Calculated properties

- NiSi2 [Fm-3m], N atoms dispersed at random in the lattice interstices, 2.9 defects per 100 lattice sites: r2SCAN on PBEsol geometries g(EF), electronic density of states per atom at the Fermi level 0.25 states/(eV atom)